Simulation summary

Compound & Symmetry & System & Functional & Remark & Result & expt. \\
\hline
TaSe2 & Fmm2 & biaxial ε∥ = +1%, (010) plane & HSEsol+SOC & - & calculated VBM–CBM gap 0.0 eV & unstrained TaSe2 (phase not stated): band gap 0 eV (a metal, no gap) \\
cubic spinel Ge3N4 & - & biaxial ε∥ = -0.8%, (110) plane & DFT-PBEsol & - & CBM effective mass 0.37 mₑ & - \\
SbAlBr6 & C2/m & - & r2SCAN+D3(BJ) & - & volume 35 Å3/atom & - \\
ordered In0.2Ga0.8N & Cm & - & DFT-HSE06 & - & density 6.359 g/cm^3; nearest-neighbor distance averaged over all atoms 1.962 angstrom; cell parameter a 10.77 angstrom; b-axis lattice constant 3.240 angstrom; lattice parameter c 7.966 angstrom; conventional unit cell angle β 119.4 ° & - \\
TiCoNiAl & P4222 & - & DFT-r2SCAN & - & mean density of states in a window of roughly ±0.4 eV centred on EF 0.789 states/eV per atom; Hill shear modulus 60.70 GPa; Hill Young's modulus EH 164.1 GPa; elastic stiffness coefficient c11 222.0 GPa; elastic stiffness coefficient c12 160.6 GPa; elastic stiffness coefficient c13 169.5 GPa & - \\
Nb2Co2In & P4/mbm & - & PBEsol+DMFT & - & highest long-lived on-site d-electron moment in the paramagnetic (PM) phase 0.206 μ_B; maximum instantaneous local moment of a d shell 1.748 μ_B; effective mass enhancement 1.328 & - \\
ZrMnIrSn & F-43m & lattice fixed to that of TiMnIrSn & DFT-r2SCAN & - & elastic stiffness coefficient c11 85.81 GPa; elastic stiffness coefficient c12 426.1 GPa; elastic stiffness coefficient c44 138.2 GPa & - \\
Co2Pt2Cu3 & I4mm & - & DFT-r2SCAN & - & largest on-site spin moment 2.179 μ_B & - \\
KRuO3 & P21/c & - & DFT-r2SCAN & doubtful: it includes the strain energy of another functional's geometry & heat of formation -1.4 eV/atom & - \\
Li4Si2S5O & Cm & - & DFT-r2SCAN & - & direction-averaged hole mass mh (harmonic mean) 0.844 mₑ & - \\
Zr2TiS2Se4 & P3m1 & +2% biaxial strain in the (0001) plane, other dimensions held & r2SCAN+D3(BJ) & - & nearest-neighbor distance averaged over all atoms 2.619 angstrom; shortest S nearest-neighbour distance 2.580 angstrom; distance from sulfur to the furthest atom in its first coordination sphere 2.581 angstrom & - \\
Hf3PdCu2Zn3 & P-62m & - & optB88-vdW & - & mean density of states in a window of roughly ±0.2 eV centred on EF 0.672 states/eV per atom & - \\